Simulation summary

Within r2SCAN molecular dynamics, the recoil ejection of Cl from the surface of hydroxylated α-Al2O3(0001), with 15.3 bridging OH per nm², then modified (OH replaced by Cl: 0.7 per nm²) (outermost Cl atom with 1 Cl-Al bond to the surface, 6.358 eV recoil along the outward surface normal, 1.37 nm² cell, 0 K, single trajectory) is found to have a magnetic moment within the Cl's atomic spheres (at 8.8 fs) of 0.00 μB, a magnetic moment within the Cl's atomic spheres (at 17.8 fs) of 0.00 μB, a magnetic moment within the Cl's atomic spheres (at 26.8 fs) of 0.00 μB, a magnetic moment within the Cl's atomic spheres (at 37.3 fs) of 0.00 μB, a magnetic moment within the Cl's atomic spheres (at 46.3 fs) of 0.00 μB and a magnetic moment within the Cl's atomic spheres (at 56.8 fs) of 0.00 μB.
Within r2SCAN on HSE06 geometries, the hafnium–nitrogen complex (Hf_Si–N_O) in alpha-quartz silica (charge +2, spin 1/2, about C1 symmetry, nucleus: O with 1 N at 1.32 Å and 1 Si at 1.74 Å, 1.32 Å from the atom with the most spin) (remark: in a test radical the isotropic part was over 25% off the all-electron value) is found to have an isotropic ¹⁷O hyperfine coupling a of -47.3 MHz and an axial ¹⁷O hyperfine coupling b (A∥ = a + 2b) of -51.6 MHz.
Within r2SCAN, substitutional chromium on the boron site in cubic boron nitride (overall spin moment 2 μB when the defect charge is +1, 3 μB when it is 0) (remark: such barriers missed their lab check, and real ones can be far lower) is found to have a Marcus capture barrier (electron capture at charge +1) of 1.44 eV, a classical capture barrier from the configuration-coordinate curves (hole capture at charge 0) of 1.70 eV and a Marcus capture barrier (hole capture at charge 0) of 1.52 eV.
Within DD-PBE0 on HSE06 geometries, the strontium–strontium complex (Sr_Hf–Sr_Hf) in ferroelectric orthorhombic hafnia (charge -1, spin 1/2, about C1 symmetry, nucleus: O with 1 O at 2.06 Å, 2 Hf at 2.09 to 2.10 Å and 1 Sr at 2.33 Å, with the most spin) (remark: the electron may be partly the host's own) is found to have an isotropic ¹⁷O hyperfine coupling a of -54.2 MHz, an axial ¹⁷O hyperfine coupling b (A∥ = a + 2b) of -96.6 MHz, a quadrupole coupling eQVzz/h of ¹⁷O of -9.83 MHz and a net spin on the atom (in its Voronoi cell) of 0.595 electrons.
adsorbed NH2 on the Al-terminated ZrAl3(110) slab in the D0₂₃ structure was studied in rev-vdW-DF2, where its net Bader charge on the adsorbate equals -0.88 e, its work function change on adsorption (one adsorbate per 1.47 nm²) equals -0.35 eV and its highest harmonic wavenumber of the adsorbate equals 3405 cm-1.
Within r2SCAN+rVV10 with HSE06 band edges + a hydrogenic model with r2SCAN's band mass, substitutional gadolinium on the germanium site in ordered GeSe0.25S0.75 in P-1 (an ordered alloy, on the 2i site with 3 S neighbours at a mean 2.44 Å, with chemical potentials relative to the elements of 0 eV for Gd and 0 eV for Ge) (remark: not converged with the cell's size; the guest's 4f shell is frozen; not checked against measurements) is found to have a formation energy with Fermi level at valence band top (charge 0) of -3.22 eV.
Within r2SCAN, Cl on S's site next to interstitial H in 2H-WS2 in P63/mmc (2H polytype, at the measured lattice, charge 0, Cs symmetry, local vibrational mode: the 3rd highest of 6, a bend or wag of H across its bonds to W and Cl) is found to have a harmonic wavenumber of 647 cm-1 and a harmonic wavenumber (D in place of the defect's H) of 485 cm-1.
Within binary-encounter-Bethe (BEB) theory on Hartree-Fock orbitals with an ωB97M-V threshold, gaseous Si(tBu)F2 (name: (tert-butyl)difluorosilicon) (remark: this method missed its lab check) is found to have a peak total electron-impact ionization cross section of 14.4 Å².
an added Mo atom in a-TeO2 (in charge state +2, EF = (E_VBM + E_CBM)/2, averaged over the most favourable site per cell) was studied in HSE06 on r2SCAN geometries (remark: not checked against measurements; a learned potential made the glass), where its solution energy (against a free Mo atom) equals -6.27 eV.
Within rev-vdW-DF2//r2SCAN+rVV10, the ligand transfer F* + BCl3 → Cl* + BFCl2, which hands Cl to a top Y atom (originally bonded to 8 F) on YF3(010) slab (1.66 nm² supercell) (remark: r2SCAN+rVV10 missed its lab check on barriers; a lower path may exist; a more strongly bound state lies off this path; the saddle may be that of another motion) is found to have an overall barrier (largest rise from any state to a later one, desorption included) of 0.31 eV.
the reaction Al(N(CH3)2)2* + NiCl2* → Al(N(CH3)2)2Cl* + NiCl* on Al-terminated Ni2Al3(10-11) was studied in r2SCAN+rVV10//rev-vdW-DF2 (remark: this method puts whole depositions too far uphill), where its reaction energy (each species adsorbed separately) equals -0.49 eV.
The etch step HF(g) → F (on 1 Y) + H (on 1 O) (HF splitting its H-F bond, starting over Y and O) on fluorinated bixbyite Y2O3(111), with 9.3 F per nm² (1.94 nm² cell) was studied in r2SCAN+rVV10 (remark: not checked against measurements; no saddle was found; the barrier from the intact adsorbed state is unknown; the surface has many forms, and lower ones may exist), where its activation barrier (from the start of the path) equals 0.00 eV.
Within r2SCAN+rVV10 with HSE06 band edges, interstitial argon in cubic zinc telluride (remark: a lower state may be missing) is found to have an only stable charge of 0.00 e.
Within HSE06 on r2SCAN geometries, an O atom (bonded to 2 Ga and 1 Zn at 1.83 to 2.10 Å) in amorphous Ga-Zn oxide (Ga:Zn = 2:1) (defect-free, quenched sample 6) (remark: such values missed their lab check; a learned potential made the glass) is found to have a quadrupole coupling C_Q of ¹⁷O of 5.13 MHz.
Within DD-PBE0 on HSE06 geometries, substitutional platinum on the titanium site in rutile titanium dioxide in P4_2/mnm (charge +2, spin 1, about C1 symmetry, nucleus: O with 3 Ti at 1.91 to 2.00 Å, 2.77 Å from the atom with the most spin, mean of 2 alike) is found to have an isotropic ¹⁷O hyperfine coupling a of -0.95 MHz, an axial ¹⁷O hyperfine coupling b (A∥ = a + 2b) of -1.54 MHz and a net spin on the atom (in its Voronoi cell) of 0.017 electrons.
Within r2SCAN+rVV10, substitutional tungsten on the magnesium site in ordered Mg0.75Cd0.25Te in P-43m (chemically ordered alloy) is found to have a Bader charge of the W atom (defect charge +2) of 0.99 e, a Bader charge of the W atom (defect charge +1) of 0.88 e and a Bader charge of the W atom (defect charge -1) of 0.43 e.
Cl on an outer site of S in free-standing monolayer TiS3 was studied in HSE06 (remark: depends on the cell's size; such values missed their lab check), where its transition level above valence band (0/-1) equals 0.77 eV, its transition level below conduction band (0/-1) equals 0.32 eV and its transition level relative to the vacuum level (0/-1) equals -4.99 eV.
Within RPBE on rescaled r2SCAN geometries, interstitial argon diffusion in ScAl in Pm-3m (remark: not checked against measurements; the whole cell distorts at a saddle, so it may depend much on the cell's size) is found to have a migration barrier for diffusion in three dimensions (without zero-point energy) of 0.49 eV and a migration barrier for diffusion in three dimensions (with zero-point energy from r2SCAN) of 0.49 eV.
Within ωB97M-V/SMD//B3LYP-D4, the aqueous cleavage of the Si-Si bond of SiF2-Si on an edge of a ten-atom silicon cage capped with H, as on a (100) face (a cluster model of silicon), by water (helped by NH3) (associative attack at 1 molar etchant, with 3 more water molecules included explicitly) (remark: this method missed its lab check; the change with temperature is unreliable) is found to have a Gibbs energy barrier at 80 °C (largest rise from the reactants or any minimum reached first) of 40.6 kJ/mol and a log10 of the Eyring rate per bond in s⁻¹ (80 °C, 1 mol/L of etchant) of 6.9.
a bilayer of H-MoSeTe (Se-Mo-Te from the bottom) midway between AbA BaB and AbA CbC stacking (sites lettered from the bottom, anions in capitals) was studied in rev-vdW-DF2 (remark: not checked against measurements; sensitive to the choice of valence shells), where its energy relative to AbA BaB stacking equals 31.70 meV per unit cell and its interlayer spacing between the facing atomic planes equals 3.437 Å.
Within r2SCAN molecular dynamics, the recoil ejection of SiF from the surface of Si(110), with one H on each top Si atom, then modified (H replaced by F: 4.8 per nm²) (kick along the outward normal to the group SiF as a whole, which has 3 Si-Si bonds to the surface and whose Si lies 1.29 Å below the highest atom, 1.25 nm² cell at 0 K, one trajectory after a recoil of 9.502 eV) is found to have a kinetic energy of the SiF along the normal (at 8.55 fs) of 8.55 eV, a kinetic energy of the SiF along the normal (at 17.49 fs) of 6.71 eV, a kinetic energy of the SiF along the normal (at 27.99 fs) of 4.65 eV, a kinetic energy of the SiF along the normal (at 41.49 fs) of 2.88 eV, a kinetic energy of the SiF along the normal (at 56.49 fs) of 1.91 eV and a kinetic energy of the SiF along the normal (at 75.99 fs) of 1.24 eV.
The reaction Sc* + 3 F* + iPrOH(g) → Sc vacancy + ScF2(OiPr)(g) + HF(g) at a top Sc atom (originally bonded to 5 F) on (100) ScF3 at the fivefold site (1.62 nm² supercell) was studied in HSE06-D3(BJ)//r2SCAN+rVV10 (remark: r2SCAN+rVV10 missed its lab check on which materials etch; includes a rearrangement of the surface; the vacancy's form may be peculiar to r2SCAN+rVV10), where its overall reaction energy per atom removed equals 6.27 eV.
Within LDA, zinc blende ZnO with Li on 25% of the cation sites and Al on 25% of the cation sites (stress-free, one quasi-random Zn24Li12Al12O48 cell) (remark: not checked against measurements) is found to have a lattice constant a of 4.386 Å.
Within LAK on r2SCAN geometries, an O atom (bonded to 3 Ga; 3.44 Å from the defect) at an O vacancy (charge +2; the missing O was bonded to 3 Ga and 1 Zn; nearest metals Ga at 1.9 Å, Ga at 2.3 Å, Zn at 2.5 Å, Ga at 2.8 Å and Ga at 3.0 Å) in amorphous Ga-Zn-O with Ga:Zn = 5:1 (remark: such values missed their lab check; a learned potential made the glass; includes a lasting rearrangement of the glass) is found to have a quadrupole coupling C_Q of ¹⁷O of 6.04 MHz.